Calculations on barium hafnium titanium oxide (Ba<sub>2</sub>HfTiO<sub>6</sub>) (space group Fm-3m) (ISPIN = 1) with r2SCANh yield a calculated minimum vertical gap between the valence and conduction bands of 3.77 eV and a density of 7.34 g/cm3.
Calculations on CdSnAsP (space group Cc) with hybrid DFT (HSE06) yield a calculated minimum vertical gap between the valence and conduction bands of 0.73 eV.
Calculations on barium niobium oxide (Ba<sub>5</sub>Nb<sub>2</sub>O<sub>10</sub>) (space group Cmc2<sub>1</sub>) with hybrid DFT (HSE06) yield a calculated minimum vertical gap between the valence and conduction bands of 4.22 eV.
With hybrid DFT (HSE06), we obtain for double perovskite MoZnSr<sub>2</sub>O<sub>6</sub> (space group I4/m) a calculated minimum vertical gap between the valence and conduction bands of 3.91 eV, a density of 5.80 g/cm3 and an energy above the lowest-energy combination of other phases of 26 meV atom⁻¹.